Simulation summary

La2Zr2O7 pyrochlore by PBEsol (remark: doubtful) -> hole mass (harmonic mean over directions) 0.797 m_e
Ba2SnTiO6 [Fm-3m] by PBE (remark: doubtful) -> hole mass (harmonic mean over directions) 1.167 m_e
ordered Sb2Se1.5Te1.5 [C2/m] by revPBE (remark: doubtful: the gap is so narrow that the bands may be inverted) -> hole mass (harmonic mean over directions) 0.238 m_e
PbZr3O4F6 [Fm-3m] by PBEsol -> hole mass (harmonic mean over directions) 0.836 m_e
t-BaSnF4, freestanding sheet, thickness of 2 layers by PBE+D3(BJ) -> hole mass (harmonic mean over directions) 1.770 m_e
HgZn3Te3Se [Cm] by r²SCAN -> hole mass (harmonic mean over directions) 0.219 m_e, energy of mixing from HgZn3Se4 and HgZn3Te4 in the Cm structure 14.03 meV/atom
alpha-Ge3N4 by PBE (remark: doubtful) -> hole mass (harmonic mean over directions) 1.374 m_e
2H-WTe2 [P63/mmc], sheet, 2 layers by GLLB-SC -> hole mass (harmonic mean over directions) 0.381 m_e
beta-GaS [P6_3/mmc], freestanding sheet, 1L by r²SCAN+D3(BJ)-ATM (remark: doubtful) -> hole mass (harmonic mean over directions) 3.049 m_e
Cd3SSeTe [Cm] by PBEsol -> hole mass (harmonic mean over directions) 0.144 m_e, shear modulus (Hill average) 15.40 GPa, Young's modulus (Hill average) 41.96 GPa
Hf2Zr2S5Se3 [Cm], sheet, 2 layers by PBE+D3(BJ) -> hole mass (harmonic mean over directions) 0.200 m_e
1T-HfS2 by PBE+D3(BJ) -> hole mass (harmonic mean over directions) 0.641 m_e